* Nb6TaZn (I4/mmm, No. 139): DFT-PBEsol (remark: doubtful) intrinsic resistivity at 300 K 69.1 uOhm cm
* MoRu3Al2 (Cmmm, No. 65): DFT-PBEsol incompressibility 248 GPa
* InAl2GaAs2Sb2 (Pm, No. 6): DFT-r2SCAN (remark: without LO-TO splitting) ω_max(Γ) 353 cm-1
* HfNi2Si2 (I4/mmm): TPSS computed band gap Eg 0.00 eV
* YCoNiB2 (I-4m2, No. 119): r2SCAN+rVV10 formation enthalpy -0.53 eV per atom
* TaRhIr2 (P4/mmm, No. 123): DFT (LDA) min. optical phonon freq. at Γ (imag. as negative) 130.0 cm-1
* AlTaO4 (C2/c, No. 15): DFT-PBEsol min. optical phonon freq. at Γ (imag. as negative) 111.9 cm-1, average high-frequency dielectric constant 5.137, n_avg (long-wavelength limit, mean over directions) 2.267
* Ba3AsCl3 (Pm-3m, No. 221): DFT-r2SCAN (remark: without LO-TO splitting) ω_max(Γ) 137 cm-1
* MgScGa2 (P4/mmm, No. 123): HISS min. optical phonon freq. at Γ (imag. as negative) 113.7 cm-1
* MnRhPtSn (F-43m, No. 216): r2SCAN-L formation enthalpy -0.41 eV per atom
* MgIn2SeS3 (P1, No. 1): DFT-r2SCAN mean nearest-neighbour (NN) distance of sulfur for a coordination number of 3 2.474 Å
* Sb2Ga2Al3As7 (R3m, No. 160): DFT-PBEsol formation enthalpy -0.11 eV per atom
* CoB (P63/mmc), on the lattice of IrB: DFT-PBEsol (remark: doubtful) total magnetic moment per atom 0.00 μ_B/atom
* Ca3SeC3 (P-6m2, No. 187): DFT-r2SCAN formation enthalpy -0.81 eV per atom
* SrCu2Si (P63/mmc, No. 194), on the lattice of CaCu2Si: OFR2 N(E) within ~0.2 eV of EF 0.325 states/eV per atom
* KBaBi (F-43m, No. 216), on the lattice of KBaSb: DFT-HSE06 computed band gap Eg 1.32 eV